DFT results

## SiMe3(NMe2) adsorbed on α-cristobalite SiO2(101) with 4.9 NH2 per nm², undissociated, 0.61 molecules/nm²
RPBE-D3//r2SCAN+rVV10 results
remark: not checked against measurements; the surface is metastable, as it has a lower form
adsorption energy (negative if bound): -0.69 eV

## Mo((CH3)3CN)2Cl2 adsorbed on Mo(110) precovered with 14.3 Zn per nm², in-plane cell area 1.75 nm²
r2SCAN+rVV10//rev-vdW-DF2 results
remark: the same calculation in rev-vdW-DF2 missed its lab check on clean surfaces; an adsorbed state may be short-lived
adsorption energy (negative if bound): -1.98 eV